Simulation summary

In5Al2N5Sb2 (R3m)
functional: PET-OMat-S (machine-learned potential)
energy of formation: -0.06 eV/atom

orthorhombic europium aluminum germanide Eu₂AlGe₃ (Pnma)
functional: PBE+U
energy of formation: -0.52 eV/atom